Task: estimate the HSE06 result for cubic PtSnSe (space group P213).
Answer: calculated band gap 0.71 eV

Task: estimate the PBEsol result for orthorhombic BaPbZr2O6 (space group Pmm2) (-3% (001) biaxial strain, out-of-plane dimension fixed).
Answer: calculated band gap 3.63 eV